We ran r2SCAN on InAlTe$_{3}$ (indium aluminum telluride) [P6$_{1}$] and found that its net magnetization is 0.0 μB/atom.
When K2TiTe2Se [Cmc21] is calculated with r²SCAN+rVV10, the net magnetization is 0.0 μB/atom.